1. CoAuSi2 in Pmn21: PBEsol volume 13.8 Å³/atom
2. rock-salt MgSe in Fm-3m, (110) surface, 5.8 Å film: WC (remark: doubtful: it includes the strain energy of another functional's geometry) surface energy 0.95 J/m2
3. Br1 F1 Na2 in #123, (110) surface plane, 14.0 Å thick film: HSE06@PBE ionization potential 7.76 eV
4. cubic TiC, (110) surface plane, 19.9 Å thick film: PBEsol density of states within about 0.2 eV of the Fermi level 0.266 states/eV per atom